Simulation summary

diamond cubic Si in Fd-3m, As on Si's site next to Sb on Si's site, net spin 1 μB at charge +1 and 0 μB at charge 0
functional: HISS + one-dimensional multiphonon theory with HSE06 coupling
remark: it has rearranged away from the named sites; the pair isn't bound at some charges; one vibration describes it poorly; from an extrapolated curve; such values missed their lab check badly, and real capture can be far faster
hole capture cross-section σp at room temperature via direct multiphonon emission, defect charge q = 0 before capture: 1.1e-15 cm²